First-principles data

| formula | space group | system | functional | remark | surface energy [J/m²] |
|---|---|---|---|---|---|
| Pt-Pd-Bi compound Pt4Pd4Bi | I4/mmm, #139 | (100) facet, 8.5 Å thick | DFT-HSE06 | doubtful: it includes the strain energy of another functional's geometry | 1.50 |
| Ba-Ag-Sn compound BaAg3Sn | I4mm, #107 | (100) facet, 7.4 Å thick | DFT-PBEsol | - | 0.76 |
| hafnium niobium nitride HfNb2N | P4/nmm, #129 | (100) facet, 6.5 Å thick | DFT-r2SCAN | - | 2.51 |
| Ag-Al compound Ag3Al | C2/c, #15 | (001) facet, 7.0 Å thick | r2SCAN+D3(BJ) | - | 1.24 |
| lead tin sulfide PbSnS2 | C2/m, #12 | (010) facet, 12.3 Å thick | HISS+SOC | doubtful: it includes the strain energy of another functional's geometry | 0.05 |
| Zr6N2O (001) surface | Pnnm, #58 | 4.9 Å thick | DFT-r2SCAN | - | 2.20 |
| CuCd2P2O8 (001) surface | P-1, #2 | 19.5 Å thick | DFT-HSE06 | - | 0.34 |
| potassium zinc antimonide K4ZnSb2 | R-3m, #166 | (11-20) facet, 14.8 Å thick | DFT-r2SCAN | - | 0.28 |
| K2MnH6 | Fm-3m | (110) surface, 11.4 Å film | r2SCAN+rVV10 | - | 0.29 |
| La-Cu-Zn-Ga compound LaCuZnGa2 | I-4m2, #119 | (100) facet, 8.5 Å thick | DFT (LDA) | doubtful: it includes the strain energy of another functional's geometry | 1.46 |
| Ti-Mo-Pd compound Ti2MoPd | Fm-3m, #225 | (110) facet, 6.6 Å thick | PET-MAD-S 1.6 (machine-learned potential) | - | 2.57 |
| Mg-Y-Pt compound MgYPt2 | Fm-3m, #225 | (110) facet, 9.4 Å thick | DFT-r2SCAN | - | 1.08 |
| Nb-W-Mo compound NbWMo3 | I4mm, #107 | (100) facet, 11.1 Å thick | rev-vdW-DF2 | doubtful: it includes the strain energy of another functional's geometry | 3.71 |
| Y5PtSe4 | I4/mmm | (100) surface, 8.0 Å film | PET-OMat-S (machine-learned potential) | - | 0.88 |
| Zr-Ti-Cu compound Zr2TiCu | P4/mmm, #123 | (110) facet, 10.8 Å thick | DFT-r2SCAN | - | 1.75 |
| Ru2LaSiAs (100) surface | I4mm, #107 | 8.4 Å thick | SG4 | doubtful: it includes the strain energy of another functional's geometry | 2.01 |